Simulation summary

1. NO on (CH3)3CN-precovered Mo(110) (2.9 (CH3)3CN/nm²), slab cell with a surface area of 1.75 nm²: r2SCAN+rVV10//rev-vdW-DF2 (remark: the same calculation in rev-vdW-DF2 missed its lab check on clean surfaces) E_ads (negative if bound) -3.95 eV